PBE0-D3(BJ)//ωB97X-D3(BJ) run on gas-phase dissociative electron attachment e⁻ + SiMe(SiH3) → SiMe⁻ + SiH3 (remark: not checked against measurements) finished: thermochemical threshold energy at 0 K = 1.62 eV
r²SCAN+rVV10 run on Si₀.₅Ge₀.₅(100) (2×1) reconstruction with one H on each atom of the dimers, etch step (*Si)2GeF2 + HF(g) + H2O(g) → (*Si)GeF3 + *SiH + H2O(g) (HF breaking the Ge-Si back bond, with H2O as the proton's relay; once the site has reacted with 1 HF), at a site where one Ge atom starts bonded to F at 1.74, F at 1.76, Si at 2.39, Si at 2.39 Å, 1.22 nm² cell (remark: this method missed its lab check on barriers; a lower path may exist; one random arrangement of the alloy) finished: activation barrier (from the adsorbed state) = 1.83 eV, transition-state energy (relative to the separated reactants) = 0.79 eV, reverse barrier (from the adsorbed products) = 1.26 eV